DFT results

[DFT-r2SCAN] potassium aluminum germanide (KAl2Ge) (P4/nmm): energy of the cheapest swap of two unlike atoms = 1.19 eV
[DFT-r2SCAN] cesium cadmium arsenide (Cs2Cd6As5) (I4/mmm): energy of the cheapest swap of two unlike atoms = 0.01 eV
[DFT-r2SCAN] LaInSb2 (Cmcm): energy of the cheapest swap of two unlike atoms = 1.55 eV